According to PBEsol, Na$_{2}$LiSb (P6$_{3}$/mmc, hexagonal) has a calculated band gap of 0.71 eV.

According to r2SCAN, InZnGa$_{6}$ (P4/mmm, tetragonal) has a calculated band gap of 0.00 eV.

According to HSE06, InAl$_{4}$P$_{3}$As$_{2}$ (I$\bar{4}$m2, tetragonal) (cell parameters taken from InGa$_{4}$P$_{3}$As$_{2}$) has a calculated band gap of 1.88 eV.

According to LDA, CaIr$_{2}$BP (I4mm, tetragonal) has a calculated band gap of 0.00 eV.

At the HSE06 level, ordered MgS$_{0.2}$Se$_{0.8}$ (Immm, orthorhombic) ([010] axis strained uniaxially by +1.2%) shows a calculated band gap of 2.67 eV.

According to evGW0@r²SCAN, Y2S2Se (Immm) has a calculated band gap of 3.26 eV.

According to DD-r²SCANH, Sc$_{4}$SnO$_{8}$ (C2/m, monoclinic) has a calculated band gap of 6.65 eV.

At the r2SCAN level, AgCuHgSiTe$_{4}$ (I$\bar{4}$, tetragonal) shows a calculated band gap of 0.19 eV.

At the LDA level, KSnH (Ama2, orthorhombic) ((001) in-plane biaxial strain of -3%) (remark: doubtful: it relaxed to a cell whose proportions differ from the given one's by over 8%) shows a calculated band gap of 0.14 eV.

At the r2SCAN level, iron diboride (Pnma, orthorhombic) shows a calculated band gap of 0.54 eV.

At the DSH+SOC level, Ba$_{2}$Lu$_{2}$O$_{5}$ (P4/mmm, tetragonal) ((001) in-plane biaxial strain of -1.5%) shows a calculated band gap of 4.71 eV.

At the HSE06 level, Ba$_{2}$ZnSeO$_{6}$ (Fm$\bar{3}$m, cubic) shows a calculated band gap of 1.46 eV.

According to AM05, La$_{2}$AuAl$_{7}$ (P$\bar{4}$m2, tetragonal) (cell parameters taken from Sr$_{2}$AuAl$_{7}$) has a calculated band gap of 0.00 eV.

According to LDA, TiNbMg (Imm2, orthorhombic) has a calculated band gap of 0.00 eV.

According to LDA, Cd$_{2}$TiSe$_{2}$S$_{2}$ (Fmm2, orthorhombic) (cell parameters taken from Cd$_{2}$SnSe$_{2}$S$_{2}$) has a calculated band gap of 0.97 eV.

At the HISS level, BiMoN$_{3}$ (Cmcm, orthorhombic) ((001) in-plane biaxial strain of -3%) shows a calculated band gap of 1.24 eV.